Simulation summary

Task: estimate the TASK result for near-interfacial In_i defect in an a-Al₂O₃/a-InGaZn₄O₇ stack (4.5 Å into the amorphous Al2O3 from interface 2, bonded to 6 O at charge +3, bonded to 1 Al + 1 O at charge +1) (remark: one site in one model; shallow levels aren't counted).
Answer: charge state stable throughout the band gap of amorphous InGaZn₄O₇ 3 e

Task: estimate the r2SCAN result for C on O's site near the interface of amorphous HfO2 on amorphous InGaZn4O7 (6.2 Å into the amorphous InGaZn4O7 from interface 1) (remark: one site in one model; shallow levels aren't counted; includes a wider rearrangement of the stack).
Answer: charge state stable throughout the band gap of amorphous InGaZn₄O₇ 6 e